Calculated properties

Compound  Case  Method  Remark  Result
amorphous Ga-Zn oxide (Ga:Zn = 2:1)  Ga atom (bonded to 4 O at 1.82 to 1.87 Å), defect-free, quenched sample 7  HSE06 on r2SCAN geometries  such values missed their lab check; a learned potential made the glass  nuclear quadrupole coupling constant C_Q of ⁷¹Ga -15.1 MHz
amorphous Ga-Zn-O with Ga:Zn = 1:1  Ga atom (with a share of the trapped electrons; neighbours O at 1.86, 1.90 and 1.95 Å; nearest metal Zn at 2.40 Å; 4.0 Å from the defect) at interstitial H (charge -1; as a hydroxyl; nearest metals Zn at 2.4 Å, Ga at 2.4 Å, Zn at 2.4 Å, Zn at 2.6 Å and Ga at 3.2 Å)  HSE06 on r2SCAN geometries  such values missed their lab check; a learned potential made the glass; metals trap two of the electrons; includes a lasting rearrangement of the glass  nuclear quadrupole coupling constant C_Q of ⁷¹Ga -25.1 MHz; asymmetry parameter of the nuclear quadrupole interaction 0.62
amorphous In-Ga-O with In:Ga = 1:2  Ga atom (bonded to 5 O at 1.84 to 2.17 Å), quenched sample no. 6, free of defects  HSE06 on r2SCAN geometries  such values missed their lab check; a learned potential made the glass  nuclear quadrupole coupling constant C_Q of ⁷¹Ga -12.5 MHz
amorphous Ga-Zn-O with Ga:Zn = 5:1  Ga atom (neighbours O at 1.84, 1.84 and 1.87 Å; H at 1.60 Å; nearest metal Zn at 2.97 Å; 1.6 Å from the defect) at an O vacancy holding one H (charge +1; as H on metal; the missing O was bonded to 3 Ga; nearest metals Ga at 1.9 Å, Ga at 2.0 Å, Ga at 2.3 Å, Ga at 3.4 Å and Ga at 3.4 Å)  r2SCAN  such values missed their lab check; a learned potential made the glass  nuclear quadrupole coupling constant C_Q of ⁷¹Ga 22.4 MHz; asymmetry parameter of the nuclear quadrupole interaction 0.56